DFT results

formula  space group  theory  result
Al6As5Sb  P3m1  PBEsol  elastic constant C13 34.10 GPa; elastic constant C33 140.9 GPa; elastic constant C44 28.96 GPa; VRH Poisson's ratio 0.275; Vickers hardness (empirical model) 5.435 GPa; longitudinal sound velocity vl (polycrystalline) 5.509 km s⁻¹
HfAs  R3m  HSE06  mean atomic volume 19.7 Å^3/atom